Calculated properties

PBE predicts that Sc2 Te1 (#164) has a formation enthalpy of -0.60 eV/atom.

r²SCAN+rVV10 predicts that Cu13Ti5Se16 (I-4) (remark: the magnetic order is undecided) has a total magnetic moment per atom of 0.03 μB per atom.

r2SCAN predicts that Au1 La2 Rh1 (#38) has a bulk modulus B of 72 GPa.

r²SCAN+U gives Rb2KCoF6 (P-1) (remark: the magnetic order is undecided) a maximum local magnetic moment of 3.15 μB, a μ0M of 0.00 T and an E(lowest non-FM order) − E(FM) of 0.0 meV per magnetic atom.

r2SCAN predicts that Y-211 (BaY2CuO5) has a bulk modulus B of 132 GPa.

HSE06 with spin-orbit coupling gives beta-BiAsO4 a computed VBM–CBM gap of 3.89 eV.

r2SCAN predicts that Ge2 Sr1 (#65) has a crystal density of 5.01 g/cc, a decomposition energy ΔEd (compound minus competing phases) of 79 meV per atom, an E_coh per atom of 3.68 eV/atom and an electronic density of states at the Fermi level N(EF) of 0.35 per eV per atom.

r²SCAN+rVV10 predicts that BaBe(OH)4 (P-1) has a formation enthalpy of -1.91 eV/atom.